First-principles data

r2SCAN meta-GGA gives BaPdSi3 in I4mm a solar-weighted absorptance of a planar surface of 43 %, a quasi-static Q_LSPR (−ε1/ε2) at 633 nm of 0.00, a power reflection coefficient at 633 nm of 45 %, a light transmittance τv of a layer of thickness 10 nm under daylight illumination of 32 %, a polarised reflectance contrast ΔR at 633 nm of 14 points and a ⟨ε2^inter⟩ (λ = 800–2500 nm) of 32.1.
r2SCAN meta-GGA predicts that MgPt in P213 has a solar-weighted absorptance of a planar surface of 31 %, a quasi-static Q_LSPR (−ε1/ε2) at 633 nm of 0.69, a power reflection coefficient at 633 nm of 65 %, a light transmittance τv of a layer of thickness 10 nm under daylight illumination of 29 %, a polarised reflectance contrast ΔR at 633 nm of 0 points and a ratio of the two largest principal plasma energies (smaller/larger) of 1.
r2SCAN meta-GGA gives rhombohedral CaCu4As2 in R-3m a solar-weighted absorptance of a planar surface of 55 %, a quasi-static Q_LSPR (−ε1/ε2) at 800 nm of 0.00, a power reflection coefficient at 800 nm of 47 %, a light transmittance τv of a layer of thickness 10 nm under daylight illumination of 23 %, a polarised reflectance contrast ΔR at 800 nm of 3 points and a ratio of the two largest principal plasma energies (smaller/larger) of 1.
r2SCAN meta-GGA gives cubic niobium diselenide in Fd-3m a solar-weighted absorptance of a planar surface of 59 %, a light transmittance τv of a layer of thickness 200 nm under daylight illumination of 1 %, a power reflection coefficient at 633 nm of 32 %, a quasi-static Q_LSPR (−ε1/ε2) at 633 nm of 0.00 and a polarised reflectance contrast ΔR at 633 nm of 0 points.
r2SCAN meta-GGA predicts that cubic CaMgAl4 in F-43m has a solar-weighted absorptance of a planar surface of 25 %, a quasi-static Q_LSPR (−ε1/ε2) at 300 nm of 1.58, a power reflection coefficient at 300 nm of 72 %, a light transmittance τv of a layer of thickness 10 nm under daylight illumination of 15 % and a polarised reflectance contrast ΔR at 300 nm of 0 points.
r2SCAN meta-GGA predicts that hexagonal MgPdSn in P63mc has a solar-weighted absorptance of a planar surface of 32 %, a quasi-static Q_LSPR (−ε1/ε2) at 633 nm of 0.51, a power reflection coefficient at 633 nm of 58 %, a light transmittance τv of a layer of thickness 10 nm under daylight illumination of 32 %, a polarised reflectance contrast ΔR at 633 nm of 11 points and a ratio of the two largest principal plasma energies (smaller/larger) of 0.88.
r²SCAN+rVV10 predicts that trigonal PdTeSe in P3m1 has a solar-weighted absorptance of a planar surface of 28 %, a quasi-static Q_LSPR (−ε1/ε2) at 633 nm of 0.81, a power reflection coefficient at 633 nm of 75 %, a light transmittance τv of a layer of thickness 10 nm under daylight illumination of 18 %, a polarised reflectance contrast ΔR at 633 nm of 7 points and a ⟨ε2^inter⟩ (λ = 800–2500 nm) of 51.5.
r2SCAN meta-GGA gives tetragonal Nb2Te in P4/nmm a solar-weighted absorptance of a planar surface of 46 %, a light transmittance τv of a layer of thickness 200 nm under daylight illumination of 0.0 %, a power reflection coefficient at 633 nm of 55 %, a quasi-static Q_LSPR (−ε1/ε2) at 633 nm of 0.00 and a polarised reflectance contrast ΔR at 633 nm of 8 points.
r2SCAN meta-GGA predicts that hexagonal MgSb in P63/mmc has a solar-weighted absorptance of a planar surface of 35 %, a quasi-static Q_LSPR (−ε1/ε2) at 250 nm of 0.46, a power reflection coefficient at 250 nm of 51 %, a light transmittance τv of a layer of thickness 10 nm under daylight illumination of 66 %, a polarised reflectance contrast ΔR at 250 nm of 9 points and a ratio of the two largest principal plasma energies (smaller/larger) of 0.69.
r2SCAN meta-GGA predicts that CaLuNi in Cmcm has a solar-weighted absorptance of a planar surface of 38 %, a quasi-static Q_LSPR (−ε1/ε2) at 633 nm of 0.48, a power reflection coefficient at 633 nm of 56 %, a light transmittance τv of a layer of thickness 10 nm under daylight illumination of 37 %, a polarised reflectance contrast ΔR at 633 nm of 12 points and a ⟨ε2^inter⟩ (λ = 800–2500 nm) of 37.2.
r2SCAN meta-GGA gives tetragonal SrGa4 in I4/mmm a solar-weighted absorptance of a planar surface of 38 %, a quasi-static Q_LSPR (−ε1/ε2) at 800 nm of 0.00, a power reflection coefficient at 800 nm of 55 %, a light transmittance τv of a layer of thickness 10 nm under daylight illumination of 16 % and a polarised reflectance contrast ΔR at 800 nm of 5 points.
r2SCAN meta-GGA predicts that tetragonal MgGaGe in P4/nmm has a solar-weighted absorptance of a planar surface of 31 %, a quasi-static Q_LSPR (−ε1/ε2) at 555 nm of 0.25, a power reflection coefficient at 555 nm of 66 %, a light transmittance τv of a layer of thickness 10 nm under daylight illumination of 14 %, a polarised reflectance contrast ΔR at 555 nm of 8 points and a ratio of the two largest principal plasma energies (smaller/larger) of 1.
r2SCAN meta-GGA gives rhombohedral Y2Os3Be in R-3m a solar-weighted absorptance of a planar surface of 36 %, a quasi-static Q_LSPR (−ε1/ε2) at 450 nm of 0.18, a power reflection coefficient at 450 nm of 54 % and a polarised reflectance contrast ΔR at 450 nm of 9 points.
r2SCAN meta-GGA predicts that trigonal BaGaSn in P3m1 has a solar-weighted absorptance of a planar surface of 57 %, a quasi-static Q_LSPR (−ε1/ε2) at 800 nm of 0.00, a power reflection coefficient at 800 nm of 44 %, a light transmittance τv of a layer of thickness 10 nm under daylight illumination of 35 % and a polarised reflectance contrast ΔR at 800 nm of 21 points.
r²SCAN+rVV10 gives orthorhombic YTe2S in Cmcm a solar-weighted absorptance of a planar surface of 37 %, a quasi-static Q_LSPR (−ε1/ε2) at 633 nm of 1.91 and a power reflection coefficient at 633 nm of 69 %.
r2SCAN meta-GGA predicts that tetragonal BaBiPo2Te in P4/nmm has a solar-weighted absorptance of a planar surface of 35 %, a quasi-static Q_LSPR (−ε1/ε2) at 633 nm of 0.84, a power reflection coefficient at 633 nm of 67 % and a light transmittance τv of a layer of thickness 10 nm under daylight illumination of 67 %.
r2SCAN meta-GGA gives tetragonal LuRe2Si2 in I4/mmm a solar-weighted absorptance of a planar surface of 45 %, a quasi-static Q_LSPR (−ε1/ε2) at 633 nm of 0.17, a power reflection coefficient at 633 nm of 55 %, a light transmittance τv of a layer of thickness 10 nm under daylight illumination of 32 %, a polarised reflectance contrast ΔR at 633 nm of 14 points and a ratio of the two largest principal plasma energies (smaller/larger) of 1.
r2SCAN meta-GGA gives Sr3In in Fm-3m a solar-weighted absorptance of a planar surface of 42 %, a quasi-static Q_LSPR (−ε1/ε2) at 633 nm of 0.47, a power reflection coefficient at 633 nm of 59 %, a light transmittance τv of a layer of thickness 10 nm under daylight illumination of 35 %, a polarised reflectance contrast ΔR at 633 nm of 0 points and a ratio of the two largest principal plasma energies (smaller/larger) of 1.
r2SCAN meta-GGA predicts that orthorhombic CaNiGa2 in Cmcm has a solar-weighted absorptance of a planar surface of 33 %, a quasi-static Q_LSPR (−ε1/ε2) at 633 nm of 0.71, a power reflection coefficient at 633 nm of 66 %, a light transmittance τv of a layer of thickness 10 nm under daylight illumination of 30 %, a polarised reflectance contrast ΔR at 633 nm of 14 points and a ⟨ε2^inter⟩ (λ = 800–2500 nm) of 36.1.
r2SCAN meta-GGA predicts that hexagonal LiCaPb in P-6m2 has a solar-weighted absorptance of a planar surface of 54 %, a quasi-static Q_LSPR (−ε1/ε2) at 633 nm of 0.00, a power reflection coefficient at 633 nm of 46 %, a light transmittance τv of a layer of thickness 10 nm under daylight illumination of 25 %, a polarised reflectance contrast ΔR at 633 nm of 20 points and a ratio of the two largest principal plasma energies (smaller/larger) of 1.
r2SCAN meta-GGA predicts that tetragonal BaCu8As4 in I4/m has a solar-weighted absorptance of a planar surface of 53 %, a quasi-static Q_LSPR (−ε1/ε2) at 555 nm of 0.00, a power reflection coefficient at 555 nm of 44 %, a light transmittance τv of a layer of thickness 10 nm under daylight illumination of 29 %, a polarised reflectance contrast ΔR at 555 nm of 11 points and a ratio of the two largest principal plasma energies (smaller/larger) of 0.55.
r2SCAN meta-GGA gives tetragonal Y2InSi2 in P4/mbm a solar-weighted absorptance of a planar surface of 46 %, a quasi-static Q_LSPR (−ε1/ε2) at 633 nm of 0.00, a power reflection coefficient at 633 nm of 54 % and a daylight transmission through a film of thickness 10 nm of 21 %.
r2SCAN meta-GGA predicts that hexagonal Mg6TiAlB4 in P-6m2 has a solar-weighted absorptance of a planar surface of 19 %, a quasi-static Q_LSPR (−ε1/ε2) at 532 nm of 1.22, a power reflection coefficient at 532 nm of 77 % and a light transmittance τv of a layer of thickness 10 nm under daylight illumination of 24 %.
r2SCAN meta-GGA gives orthorhombic Ca2CuZn in Amm2 a solar-weighted absorptance of a planar surface of 27 %, a quasi-static Q_LSPR (−ε1/ε2) at 555 nm of 1.03, a power reflection coefficient at 555 nm of 67 %, a light transmittance τv of a layer of thickness 10 nm under daylight illumination of 44 %, a polarised reflectance contrast ΔR at 555 nm of 24 points and a ratio of the two largest principal plasma energies (smaller/larger) of 0.79.